Simulation summary

According to B2GP-PLYP-D3(BJ)//ωB97X-D3(BJ), the gas-phase dissociative electron attachment e⁻ + nHexNH2 → CH3CH2CH2CH2CH2CH2 + NH2⁻ (parent molecule: hexylamine) (remark: not checked against measurements) has a thermochemical threshold energy at 0 K of 2.88 eV.

According to PBE0-D3(BJ)//ωB97X-D3(BJ), the gas-phase EI fragmentation pathway IrF<sub>2</sub>Cl<sub>2</sub> + e⁻ → IrF<sub>2</sub>Cl + Cl⁺ + 2e⁻ (remark: not checked against measurements) has a thermochemical threshold energy at 0 K of 15.64 eV.

According to r²SCAN-D4//ωB97X-D3(BJ), the gas-phase ion-pair dissociation e⁻ + Ru(O)H → RuO⁺ + H⁻ + e⁻ (remark: not checked against measurements; a ground state's spin is unsure) has a thermochemical threshold energy at 0 K of 11.27 eV.

At the PBE0-D3(BJ)//ωB97X-D3(BJ) level, the gas-phase EI fragmentation WO2(OH)2 + e⁻ → [WO(OH)2]⁺ + O + 2e⁻ (remark: not checked against measurements) shows a thermochemical threshold energy at 0 K of 14.76 eV.